With DFT-PBEsol, we obtain for Rb2Pt3S4 in Fmmm (-2% biaxial strain in the (001) plane) (remark: doubtful) a mean electron effective mass of 0.83 electron masses. Calculations on β-CsPbBr3 (uniaxial [100] strain of -2%) with DFT-PBEsol yield an energy relative to the unstrained cell of 0.629 meV/atom and a uniaxial stress, positive in tension of -0.245 GPa. Calculations on CaSnZn2O4 in Pmm2, no. 25 with WC yield a hole mass (harmonic mean over directions) of 3.106 m_e. Calculations on NbW2Se6 in Cm, no. 8 with BEEF-vdW yield a density of states within about 0.2 eV of the Fermi level of 0.414 states/eV per atom. Calculations on In5N2P2Sb in R3m, no. 160 (at 1 GPa) with DFT-r2SCAN yield a change in volume of -1.334 %. Calculations on Zr4CoGa3 in Pmm2, no. 25 with PET-OMat-S (machine-learned potential) yield a volume of 18.7 Å³ per atom. Calculations on Zn2SnGeN4 in Pmn21, no. 31 (+2.25% (010) biaxial strain) with WC yield a calculated smallest direct gap of 0.660 eV. Calculations on HfNb2TiO8 in P2/m, no. 10 with DFT-r2SCAN yield a lattice constant a of 4.770 Å, a lattice constant b of 3.091 Å, a lattice constant c of 9.533 Å, a density of 6.383 g/cm³, a mean distance to the nearest neighbour of 2.019 Å and a β of the conventional cell of 90.88 °. With DFT-r2SCAN, we obtain for K2ScRuO6 in Fm-3m, no. 225 a Poisson's ratio (Hill average) of 0.247, a longitudinal speed of sound in a polycrystal of 7.899 km/s, a transverse speed of sound in a polycrystal of 4.580 km/s and an elastic Debye temperature of 649.6 K. With evGW0@r²SCAN, we obtain for Hf2Te3SCl4 in Cm, no. 8 a calculated smallest direct gap of 2.127 eV. Calculations on AuIn2BiSe2 in I-4m2, no. 119 with r²SCAN+SOC yield a formation energy of -0.22 eV per atom. Calculations on Ga5AlN3P3 in Cm, no. 8 with PET-MAD-S 1.6 (machine-learned potential) yield a volume of 15.2 Å³ per atom. With DFT (LDA), we obtain for Cr3Ge in P63/mmc a volume of 11.5 Å³ per atom. Calculations on Ba5B3O9F in Cm with DFT-r2SCAN yield a density of 4.681 g/cm³, a mean distance to the nearest neighbour of 1.802 Å, a lattice constant a of 8.890 Å, a lattice constant b of 17.39 Å, a lattice constant c of 4.142 Å and a β of the conventional cell of 102.3 °. With MACE-MPA-0 (machine-learned potential), we obtain for FeMg2Al3Ga3 in P-62m, no. 189 (remark: without LO-TO splitting) a highest zone-center phonon frequency of 283 cm⁻¹. With revTPSS, we obtain for GaAl4AsSb4 in Imm2, no. 44 (at 3 GPa) a calculated band gap of 0.79 eV. Calculations on AuPt2CoGe2 in P-6m2, no. 187 with DFT (LDA) yield a volume of 14.3 Å³ per atom. With PET-OMat-S (machine-learned potential), we obtain for WMoP2As2 in Cm (+1.5% biaxial strain in the (010) plane) a volume of 16.3 Å³ per atom. With PET-OMat-S (machine-learned potential), we obtain for Nb3WAl2C2 in P3m1, no. 156 a formation energy of -0.41 eV per atom. Calculations on COSe in R3m, no. 160 with LDA+SOC yield a calculated band gap of 3.39 eV. Calculations on ZrGaAl2 in P4/mmm with DFT (LDA) yield a volume of 16.4 Å³ per atom. Calculations on YMn2Co2 in I4/mmm, no. 139 (+1% (110) biaxial strain) with DFT-r2SCAN (remark: doubtful) yield a density of states within about 0.4 eV of the Fermi level of 0.611 states/eV per atom, a largest spin moment on one atom of 3.469 μB, an energy relative to the unstrained cell of 2.013 meV/atom and a mean in-plane stress, positive in tension of 2.046 GPa. With rVV10, we obtain for GeBi2Te4 in R-3m a calculated band gap of 0.51 eV. In experiments on it, the band gap is 0.19 eV (trigonal). Calculations on Gd3Pd3AlGa2 in Amm2, no. 38 with PET-OMat-S (machine-learned potential) yield a bulk modulus of 86 GPa. With r²SCAN+D3(BJ), we obtain for B5P2Bi2Sb in R3m, no. 160 (-3.6% (11-20) biaxial strain) an energy relative to the unstrained cell of 38.58 meV/atom and a mean in-plane stress, positive in tension of -10.99 GPa. Calculations on MgZnO2 in Cm (-1.6% biaxial strain in the (001) plane) with DFT-PBEsol yield a volume of 11.7 Å³ per atom. Calculations on ordered TaSe0.75S1.25 in R3m, no. 160 with rVV10 yield a lowest optical phonon at the zone centre (negative if imaginary) of 78.30 cm⁻¹. With DFT-HSE06, we obtain for ScAgZnAl in F-43m (on the lattice of ScCuZnAl) a density of states within about 0.2 eV of the Fermi level of 0.237 states/eV per atom, a mean Fermi velocity of 9.839 10⁵ m/s, a shear modulus (Hill average) of 53.59 GPa, a Young's modulus (Hill average) of 142.7 GPa, an elastic constant C11 of 174.3 GPa and an elastic constant C12 of 123.8 GPa. Calculations on Rb2AgRhCl6 in Fm-3m, no. 225 with optB86b-vdW yield a hole mass (harmonic mean over directions) of 2.742 m_e. With revPBE0, we obtain for C6H18BGaO in P21/c a calculated band gap of 7.77 eV. Calculations on La2FeRhGe4 in Amm2, no. 38 (+0.75% (010) biaxial strain) with DFT-PBEsol yield an energy relative to the unstrained cell of 1.087 meV/atom and a mean in-plane stress, positive in tension of 1.327 GPa. Calculations on Ti2Co7 in Fmmm, no. 69 with DFT-PBEsol yield a lowest optical phonon at the zone centre (negative if imaginary) of 94.62 cm⁻¹.